- diamond cubic Si (Fd-3m), nickel–selenium complex (Ni_i–Se_Si), charge +1, spin 1/2, about Cs symmetry, nucleus: Ni with 5 Si at 2.31 to 2.41 Å and 1 Se at 2.43 Å, part of the defect, 4.6 Å from the atom with the most spin: r2SCAN on HSE06 geometries (remark: not checked against measurements; probably depends on the cell's size) nickel-61 quadrupolar coupling constant C_Q -4.79 MHz
- alpha-Al2O3, nickel in an interstitial position (Ni_i), charge +1, spin 1/2, about Ci symmetry, nucleus: Ni with 6 O at 2.01 to 2.13 Å and 2 Al at 2.18 Å, part of the defect and with the most spin: hybrid DFT (HSE06) (remark: not checked against measurements) nickel-61 quadrupolar coupling constant C_Q -84.6 MHz, η_EFG 0.25